Within r²SCAN+rVV10//rev-vdW-DF2, cyclo[CH2CH2CH2CH2CH]* → cyclo[CH2CH2CH2CHCH]* + H* on Ni(111) (remark: the same calculation in rev-vdW-DF2 missed its lab check) is found to have an activation energy from the adsorbed reactant of 0.15 eV.
Within rev-vdW-DF2, SiHOC(CF3)(CHC(CF3)(O))(a) → SiOC(CF3)(CHC(CF3)(O))(a) + H(a) on ruthenium(0001) (remark: this method missed its lab check) is found to have an activation energy from the adsorbed reactant of 0.09 eV.
Within rev-vdW-DF2, the reaction SiClF3* → SiF3* + Cl* on Ni-terminated δ-Ni2Si(100) (axes b < a < c) (remark: this method missed its lab check) is found to have an activation energy from the adsorbed reactant of 0.32 eV and a transition-state energy relative to the gas-phase reactant of -0.17 eV.
the reaction MoI2* → MoI* + I* on Mo(110) precovered with 10.7 N per nm² (1.12 nm² cell) was studied in r²SCAN+rVV10//rev-vdW-DF2 (remark: the same calculation in rev-vdW-DF2 missed its lab check on clean surfaces' barriers; the surface itself rearranges; the layer has a lower arrangement that the search missed; the barrier may be too high, as the path starts above the reactants' lowest state; the layer rearranges into a higher form than its reference, and a lower one may exist), where its activation energy from the adsorbed reactant equals 1.40 eV.